Simulation summary

With LDA, we obtain for monoclinic TaNb₂Se₆H₃ (space group Cm) (remark: doubtful: it includes the strain energy of another functional's geometry) an energy of mixing from TaSe2H and NbSe2H in the R3m structure of -0.815 meV/atom.